Simulation summary

| compound | space group | theory | computed energy gap [eV] |
|---|---|---|---|
| LaSb3Se6 | P21/m | HSE06 hybrid DFT | 1.25 |